Calculated properties

Crystal & Space group & Case & Method & Remark & Result \\
\hline
monoclinic HfO2 & P21/c & In on Hf's site next to Lu on Hf's site, charge -1, spin 1/2, about C1 symmetry, nucleus: Hf with 7 O at 2.05 to 2.21 Å, 2.1 Å from the atom with the most spin & r²SCAN on HSE06 geometries & this charge is never the stable one & net spin on the atom (in its Voronoi cell) -0.016 electrons \\
4H-SiC & P63mc & Al on Si's site next to B on Si's site, 4H polytype, charge -1, spin 1/2, on the hexagonal site of Si and the quasi-cubic site of Si, about Cs symmetry, nucleus: Si with 4 C at 1.86 to 1.89 Å, 1.86 Å from the atom with the most spin & hybrid DFT (HSE06) & - & net spin on the atom (in its Voronoi cell) 0.007 electrons; net s spin on the atom (in its PAW sphere) -0.003 electrons; net p spin on the atom (in its PAW sphere) -0.007 electrons; net d spin on the atom (in its PAW sphere) 0.010 electrons \\